| crystal | space group | system | theory | result |
|---|---|---|---|---|
| InAl₄As₂Sb₃ | Cm | - | M05-2X | median energy of optical excitations 6.438 eV |
| Sr₄BiTe₂Br | I4/mmm | - | MACE-MPA-0+D3(BJ) (machine-learned potential) | C44 14.44 GPa; ν_VRH 0.264; speed of sound (longitudinal, polycrystalline) 3.511 km s⁻¹; aggregate shear-wave velocity V_S 1.990 km s⁻¹; Debye temperature (elastic) 199.1 K |
| V₂CuGa | P2₁/m | (010) facet, 6.2 Å film | r2SCAN meta-GGA | surface energy per unit area 2.12 J m⁻² |
| Ti₄VGe₃ | I4/mcm | - | vdW-DF-cx | DOS within ~0.4 eV of E_F 0.877 states/eV per atom |